Simulation summary

Within DFT-r2SCAN, a complex of a hafnium substitutional on silicon and a nitrogen monovacancy (HfSi–VN) in beta-Si3N4 (+3 charge state, on the 3-fold coordinated N site (N–Si = 1.73 Å)) (remark: such values missed their lab check) is found to have an initial-state N 1s binding-energy shift from the perfect crystal (one atom 3.5 Å from the defect's centre) of 2.24 eV, an initial-state N 1s binding-energy shift from the perfect crystal (one atom 4.9 Å from the defect's centre) of 2.09 eV and an initial-state N 1s binding-energy shift from the perfect crystal (one atom 5.2 Å from the defect's centre) of 2.22 eV.
A complex of a hafnium substitutional on aluminum and a hafnium substitutional on aluminum (HfAl–HfAl) in w-AlN (charge state -2) was studied in DFT-r2SCAN (remark: such values missed their lab check), where its initial-state N 1s binding-energy shift from the perfect crystal (one atom 1.6 Å from the defect's centre) equals -1.98 eV, its initial-state N 1s binding-energy shift from the perfect crystal (mean over 2 atoms 2.6 Å from the defect's centre) equals -1.61 eV, its initial-state N 1s binding-energy shift from the perfect crystal (mean over 2 atoms 2.7 Å from the defect's centre) equals -1.04 eV, its initial-state N 1s binding-energy shift from the perfect crystal (mean over 2 atoms 3.3 Å from the defect's centre) equals -0.52 eV and its initial-state N 1s binding-energy shift from the perfect crystal (mean over 2 atoms 3.5 Å from the defect's centre) equals -1.30 eV.
A scandium substitutional on gallium (ScGa) in wurtzite GaN (charge state 0) was studied in DFT-r2SCAN (remark: such values missed their lab check), where its initial-state N 1s binding-energy shift from the perfect crystal (mean over 3 atoms 2.1 Å from the defect's centre, the lower in value of 2 sorts there) equals -0.44 eV, its initial-state N 1s binding-energy shift from the perfect crystal (one atom 2.1 Å from the defect's centre, the higher in value of 2 sorts there) equals -0.38 eV, its initial-state N 1s binding-energy shift from the perfect crystal (one atom 3.2 Å from the defect's centre) equals 0.12 eV and its initial-state N 1s binding-energy shift from the perfect crystal (mean over 2 atoms 3.7 Å from the defect's centre) equals 0.04 eV.
A complex of a beryllium substitutional on boron and a nitrogen monovacancy (BeB–VN) in h-BN (at the experimental lattice parameters, charge state 0) was studied in DFT-r2SCAN (remark: such values missed their lab check), where its initial-state N 1s binding-energy shift from the perfect crystal (mean over 2 atoms 2.0 Å from the defect's centre) equals -1.31 eV, its initial-state N 1s binding-energy shift from the perfect crystal (mean over 2 atoms 2.5 Å from the defect's centre) equals 0.39 eV, its initial-state N 1s binding-energy shift from the perfect crystal (mean over 2 atoms 3.1 Å from the defect's centre) equals 0.44 eV, its initial-state N 1s binding-energy shift from the perfect crystal (one atom 3.4 Å from the defect's centre) equals 0.02 eV and its initial-state N 1s binding-energy shift from the perfect crystal (one atom 3.7 Å from the defect's centre) equals -0.34 eV.